Simulation summary

Q: What does DFT (r2SCAN) give for HfCu6Si2 (space group P4/mmm)?
A: The wavelength of the reflectance dip is 540 nm and the dip reflectance is 47 %.